Calculations on Cd$_{2}$GaPN$_{4}$ (space group I$\bar{4}$) with HSE yield a calculated E$_{gap}$ of 2.41 eV.